Task: estimate the DD-RSH-CAM result for tantalum on the tellurium site in alpha-O2Te.
Answer: nearest-neighbor Ta-O distance (charge state +1) 1.76 Å, off-centre displacement of the Ta atom at charge +1 0.26 Å, nearest-neighbor Ta-O distance (charge state -1) 1.82 Å and off-centre displacement of the Ta atom at charge -1 0.11 Å

Task: estimate the DD-RSH-CAM result for interstitial tantalum in hexagonal La2O3 (P-3m1, #164).
Answer: nearest-neighbor Ta-O distance (charge state +5) 1.97 Å, nearest-neighbor Ta-O distance (charge state +3) 2.17 Å, nearest-neighbor Ta-O distance (charge state +2) 2.21 Å and nearest-neighbor Ta-O distance (charge state +1) 2.24 Å

Q: What does DD-RSH-CAM give for interstitial tantalum in O6Pb2TiZr (R3m, #160) (remark: the guest may have taken a host atom's site; this charge state isn't settled)?
A: The nearest-neighbor Ta-O distance (charge state +5) is 1.90 Å, the nearest-neighbor Ta-O distance (charge state +4) is 1.91 Å and the nearest-neighbor Ta-O distance (charge state +3) is 1.90 Å.

Task: estimate the hybrid DFT (HSE06) result for interstitial tantalum in monoclinic HfO2.
Answer: nearest-neighbor Ta-O distance (charge state +5) 1.90 Å, nearest-neighbor Ta-O distance (charge state +4) 1.95 Å, nearest-neighbor Ta-O distance (charge state +3) 2.04 Å, nearest-neighbor Ta-O distance (charge state +2) 2.08 Å, nearest-neighbor Ta-O distance (charge state +1) 2.08 Å and nearest-neighbor Ta-O distance (charge state 0) 2.07 Å

Task: estimate the DD-RSH-CAM result for tantalum on the hafnium site in HfO4Zr (P-1, #2) (alloy with an ordered atomic arrangement).
Answer: nearest-neighbor Ta-O distance (charge state -2) 2.11 Å and off-centre displacement of the Ta atom at charge -2 0.09 Å